First-principles data

With r2SCAN, we obtain for a Ga atom (bonded to 4 O; 3.53 Å from the defect) at an O vacancy holding two H (charge +2; as one H on metal and a hydroxyl; the missing O was bonded to 3 In and 1 Zn; nearest metals Zn at 1.9 Å, In at 2.1 Å, In at 2.2 Å, Ga at 3.7 Å and In at 3.8 Å) in amorphous indium gallium zinc oxide with an atomic ratio of In:Ga:Zn = 2:1:2 (remark: such values missed their lab check; a learned potential made the glass; the sign means little, as η is near 1) a quadrupole interaction constant C_Q of the ⁷¹Ga nucleus of -15.7 MHz and an EFG tensor asymmetry of 0.90.

Calculations on a Ga atom (bonded to 4 O; 3.16 Å from the defect) at interstitial H (charge -1; as H on metal; nearest metals Zn at 1.7 Å, Zn at 1.8 Å, Zn at 1.9 Å, Zn at 2.4 Å and Ga at 3.1 Å) in amorphous In-Ga-Zn oxide (In:Ga:Zn = 1:3:6) with r2SCAN (remark: such values missed their lab check; a learned potential made the glass; usually not the lowest form at this charge; includes a lasting rearrangement of the glass) yield a quadrupole interaction constant C_Q of the ⁷¹Ga nucleus of 8.3 MHz and an EFG tensor asymmetry of 0.64.

With r2SCAN, we obtain for a Ga atom (bonded to 4 O; 3.42 Å from the defect) at an O vacancy holding one H (charge +1; as H on metal; the missing O was bonded to 4 Zn; nearest metals Zn at 1.7 Å, Zn at 1.9 Å, Zn at 2.1 Å, Zn at 2.4 Å and Zn at 3.4 Å) in a-GaZnO (Ga:Zn = 1:2) (remark: such values missed their lab check; a learned potential made the glass; the sign means little, as η is near 1) a quadrupole interaction constant C_Q of the ⁷¹Ga nucleus of 11.6 MHz and an EFG tensor asymmetry of 0.90.

With LAK on r2SCAN geometries, we obtain for a Ga atom (bonded to 4 O at 1.77 to 1.93 Å) in amorphous In-Ga oxide (In:Ga = 1:2) (defect-free, quenched sample 7) (remark: such values missed their lab check; a learned potential made the glass) a quadrupole interaction constant C_Q of the ⁷¹Ga nucleus of -21.6 MHz.

Calculations on a Ga atom (bonded to 4 O; 3.16 Å from the defect) at interstitial H (charge -1; as H on metal; nearest metals Zn at 1.7 Å, Zn at 1.8 Å, Ga at 3.0 Å, Ga at 3.1 Å and Ga at 3.1 Å) in a-GaZnO (Ga:Zn = 1:1) with HSE06 on r2SCAN geometries (remark: such values missed their lab check; a learned potential made the glass; usually not the lowest form at this charge) yield a quadrupole interaction constant C_Q of the ⁷¹Ga nucleus of -7.1 MHz.

Calculations on a Ga atom (bonded to 4 O; 2.40 Å from the defect) at interstitial H (charge -1; as a hydroxyl; nearest metals Zn at 2.3 Å, Zn at 2.3 Å, Ga at 2.4 Å, Zn at 2.4 Å and Zn at 2.6 Å) in a-GaZnO (Ga:Zn = 1:5) with LAK on r2SCAN geometries (remark: such values missed their lab check; a learned potential made the glass; it may ionize in a larger cell; metals trap two of the electrons, and in HSE06 such forms are almost never as stable as charge +1) yield a quadrupole interaction constant C_Q of the ⁷¹Ga nucleus of 13.2 MHz.

Calculations on a Ga atom (bonded to 5 O at 1.83 to 2.31 Å) in a-InGaO (In:Ga = 1:5) (defect-free quenched configuration #7) with LAK on r2SCAN geometries (remark: such values missed their lab check; a learned potential made the glass; the sign means little, as η is near 1) yield a quadrupole interaction constant C_Q of the ⁷¹Ga nucleus of -10.9 MHz.

Calculations on a Ga atom (neighbours O at 1.88, 1.89, 1.91 and 2.34 Å; H at 1.58 Å; nearest metal Zn at 2.75 Å; 1.58 Å from the defect) at interstitial H (charge -1; as H on metal; nearest metals Ga at 1.6 Å, Zn at 1.9 Å, Ga at 3.0 Å, Ga at 3.3 Å and Ga at 3.6 Å) in a-GaZnO (Ga:Zn = 2:1) with r2SCAN (remark: such values missed their lab check; a learned potential made the glass; usually not the lowest form at this charge; includes a lasting rearrangement of the glass) yield a quadrupole interaction constant C_Q of the ⁷¹Ga nucleus of -15.9 MHz and an EFG tensor asymmetry of 0.71.

With r2SCAN, we obtain for a Ga atom (bonded to 4 O; to 5 O without the defect; 2.57 Å from the defect) at an O vacancy (charge 0; the missing O was bonded to 1 In and 2 Ga; nearest metals Ga at 1.8 Å, In at 1.8 Å, Ga at 2.6 Å, Ga at 3.3 Å and Ga at 3.3 Å) in amorphous indium gallium zinc oxide with an atomic ratio of In:Ga:Zn = 1:4:1 (remark: such values missed their lab check; a learned potential made the glass; the sign means little, as η is near 1) a quadrupole interaction constant C_Q of the ⁷¹Ga nucleus of 13.7 MHz and an EFG tensor asymmetry of 0.93.

With r2SCAN, we obtain for a Ga atom (bonded to 4 O; 3.20 Å from the defect) at an O vacancy holding one H (charge -1; as H on metal; the missing O was bonded to 2 In and 1 Ga; nearest metals Ga at 1.5 Å, In at 1.8 Å, In at 2.3 Å, Ga at 3.0 Å and Ga at 3.3 Å) in a-InGaO (In:Ga = 1:1) (remark: such values missed their lab check; a learned potential made the glass; it may ionize in a larger cell; metals trap two of the electrons, and in HSE06 such forms are almost never as stable as charge +1) a quadrupole interaction constant C_Q of the ⁷¹Ga nucleus of 23.2 MHz and an EFG tensor asymmetry of 0.32.

Calculations on a Ga atom (bonded to 4 O; 2.83 Å from the defect) at an O vacancy (charge +2; the missing O was bonded to 2 In and 1 Ga; nearest metals In at 1.7 Å, Ga at 2.1 Å, In at 2.5 Å, Ga at 2.8 Å and Zn at 3.0 Å) in amorphous indium gallium zinc oxide with an atomic ratio of In:Ga:Zn = 2:3:1 with HSE06 on r2SCAN geometries (remark: such values missed their lab check; a learned potential made the glass; includes a lasting rearrangement of the glass) yield a quadrupole interaction constant C_Q of the ⁷¹Ga nucleus of 6.2 MHz.

Calculations on a Ga atom (bonded to 4 O; 2.39 Å from the defect) at an O vacancy holding two H (charge +2; as one H on metal and a hydroxyl; the missing O was bonded to 2 In, 1 Ga and 1 Zn; nearest metals Zn at 1.8 Å, Ga at 1.9 Å, In at 2.8 Å, In at 2.8 Å and In at 3.2 Å) in amorphous indium gallium zinc oxide with an atomic ratio of In:Ga:Zn = 3:2:1 with LAK on r2SCAN geometries (remark: such values missed their lab check; a learned potential made the glass) yield a quadrupole interaction constant C_Q of the ⁷¹Ga nucleus of -7.9 MHz.

Calculations on a Ga atom (bonded to 4 O; 3.59 Å from the defect) at an O vacancy holding two H (charge 0; as two H on metals; the missing O was bonded to 3 Ga; nearest metals Ga at 1.7 Å, Ga at 1.9 Å, Ga at 2.1 Å, Zn at 2.9 Å and Ga at 3.0 Å) in a-GaZnO (Ga:Zn = 5:1) with r2SCAN (remark: such values missed their lab check; a learned potential made the glass) yield a quadrupole interaction constant C_Q of the ⁷¹Ga nucleus of 23.3 MHz and an EFG tensor asymmetry of 0.40.

With LAK on r2SCAN geometries, we obtain for a Ga atom (bonded to 4 O; to 5 O without the defect; 2.54 Å from the defect) at an O vacancy with one H 2.3 Å away (charge -1; as H on metal; the missing O was bonded to 1 In, 2 Ga and 1 Zn; the metals nearest to the vacant site are Ga at 1.6 Å, In at 1.7 Å, Ga at 2.5 Å, Zn at 2.6 Å and In at 3.7 Å) in amorphous In-Ga-Zn oxide (In:Ga:Zn = 1:2:1) (remark: such values missed their lab check; a learned potential made the glass; metals trap two of the electrons, and in HSE06 such forms are almost never as stable as charge +1) a quadrupole interaction constant C_Q of the ⁷¹Ga nucleus of -22.7 MHz.

With r2SCAN, we obtain for a Ga atom (bonded to 4 O; 3.46 Å from the defect) at an O vacancy (charge 0; the missing O was bonded to 4 Ga; nearest metals Ga at 1.2 Å, Ga at 1.7 Å, Ga at 2.2 Å, Ga at 2.5 Å and Ga at 3.5 Å) in Ga₂O₃ in the amorphous state (remark: such values missed their lab check; a learned potential made the glass; the sign means little, as η is near 1) a quadrupole interaction constant C_Q of the ⁷¹Ga nucleus of -8.6 MHz and an EFG tensor asymmetry of 0.91.

With HSE06 on r2SCAN geometries, we obtain for a Ga atom (bonded to 5 O; 3.53 Å from the defect) at an O vacancy holding two H (charge +2; as one H on metal and a hydroxyl; the missing O was bonded to 1 Ga and 3 Zn; nearest metals Zn at 1.8 Å, Zn at 1.9 Å, Ga at 2.2 Å, Zn at 2.9 Å and Ga at 3.3 Å) in amorphous In-Ga-Zn oxide (In:Ga:Zn = 1:3:2) (remark: such values missed their lab check; a learned potential made the glass) a quadrupole interaction constant C_Q of the ⁷¹Ga nucleus of 16.4 MHz.

With LAK on r2SCAN geometries, we obtain for a Ga atom (bonded to 4 O; to 5 O without the defect; 2.30 Å from the defect) at an O vacancy (charge +2; the missing O was bonded to 1 In, 2 Ga and 1 Zn; nearest metals In at 1.9 Å, Ga at 2.2 Å, Zn at 2.2 Å, Ga at 2.3 Å and Zn at 2.9 Å) in amorphous indium gallium zinc oxide with an atomic ratio of In:Ga:Zn = 2:1:1 (remark: such values missed their lab check; a learned potential made the glass) a quadrupole interaction constant C_Q of the ⁷¹Ga nucleus of -11.9 MHz.

Calculations on a Ga atom (bonded to 4 O; 3.18 Å from the defect) at two interstitial H from a split H2 (charge 0; as one H on metal and a hydroxyl; the metals nearest to either H are Zn at 1.6 Å, Zn at 2.5 Å, In at 2.6 Å, In at 2.6 Å and In at 2.8 Å) in amorphous indium gallium zinc oxide with an atomic ratio of In:Ga:Zn = 1:1:2 with HSE06 on r2SCAN geometries (remark: such values missed their lab check; a learned potential made the glass) yield a quadrupole interaction constant C_Q of the ⁷¹Ga nucleus of 23.5 MHz.

With LAK on r2SCAN geometries, we obtain for a Ga atom (bonded to 4 O; 3.54 Å from the defect) at an O vacancy (charge +2; the missing O was bonded to 1 In, 1 Ga and 2 Zn; nearest metals Zn at 2.2 Å, Zn at 2.4 Å, Ga at 2.5 Å, In at 2.6 Å and Ga at 3.5 Å) in InGaZnO₄ in the amorphous state (remark: such values missed their lab check; a learned potential made the glass) a quadrupole interaction constant C_Q of the ⁷¹Ga nucleus of -6.2 MHz.

With r2SCAN, we obtain for a Ga atom (bonded to 5 O; 2.43 Å from the defect) at interstitial H (charge -1; as a hydroxyl; nearest metals Ga at 2.4 Å, In at 2.5 Å, In at 2.6 Å, Ga at 2.9 Å and In at 3.1 Å) in amorphous In-Ga-Zn oxide (In:Ga:Zn = 3:1:1) (remark: such values missed their lab check; a learned potential made the glass; it may ionize in a larger cell; metals trap two of the electrons, and in HSE06 such forms are almost never as stable as charge +1; includes a lasting rearrangement of the glass) a quadrupole interaction constant C_Q of the ⁷¹Ga nucleus of 13.4 MHz and an EFG tensor asymmetry of 0.48.

With r2SCAN, we obtain for a Ga atom (bonded to 6 O; to 5 O without the defect; 2.56 Å from the defect) at interstitial H (charge +1; as a hydroxyl; nearest metals Zn at 2.3 Å, Ga at 2.5 Å, Ga at 2.6 Å, In at 2.6 Å and In at 2.9 Å) in amorphous indium gallium zinc oxide with an atomic ratio of In:Ga:Zn = 2:1:3 (remark: such values missed their lab check; a learned potential made the glass; the sign means little, as η is near 1) a quadrupole interaction constant C_Q of the ⁷¹Ga nucleus of -15.8 MHz and an EFG tensor asymmetry of 0.96.

With LAK on r2SCAN geometries, we obtain for a Ga atom (bonded to 4 O at 1.84 to 1.88 Å) in amorphous indium gallium zinc oxide with an atomic ratio of In:Ga:Zn = 4:1:1 (defect-free quenched configuration #7) (remark: such values missed their lab check; a learned potential made the glass) a quadrupole interaction constant C_Q of the ⁷¹Ga nucleus of 12.3 MHz.